With MS-B86bl, we obtain for monoclinic Ba4Cd2AsP3 (Cm) (remark: doubtful: it includes the strain energy of another functional's geometry) an energy of mixing from Ba2CdAs2 and Ba2CdP2 in the Ibam structure of 1.344 meV/atom.
With HISS+SOC, we obtain for a freestanding sheet of monoclinic Pt3Se4Te2 (Cm) (1-layer-thick film) a calculated band gap of 1.4 eV.
Calculations on neutral antisite Sb on the Bi sublattice in orthorhombic Cs4Cu2SbBi (Amm2) (32-atom cell, μi = μi(pure element)) with r²SCAN yield a defect formation energy of -0.4 eV.
Calculations on a neutral Ga vacancy (site 3 of 5) in Ga5Al3P5As3 (P1) (32-atom cell) with r²SCAN yield a mean outward shift of the defect site's first shell of neighbours of -0.006 Å and a largest shift of a host atom of 0.470 Å.
Calculations on PtPdV6Si3Ge (Pm) with r²SCAN yield a density of states within about 0.4 eV of the Fermi level of 0.658 states/eV per atom and an energy of mixing from PtPdV6Si4 and PtPdV6Ge4 in the Pm structure of 4.758 meV/atom.
Calculations on a neutral missing Ga atom (next to 2 Ga) in triclinic La3Ga3Al (P-1) (28-atom cell, μi = μi(pure element)) with HSE06 (remark: doubtful: it includes the strain energy of another functional's geometry) yield a defect formation energy of 2.3 eV.
Calculations on a S-for-Te substitution in tetragonal V2Te (P4/nmm) (site fraction 1/8) with rVV10 yield a substitution energy of -1.6 eV.
Calculations on a Pb-for-Hf substitution (site 1 of 3) in tetragonal Hf5Zr2N7 (I4/mmm) (20% Pb doping) with HSE06 yield a density of states within about 0.4 eV of the Fermi level of 0.195 states/eV per atom.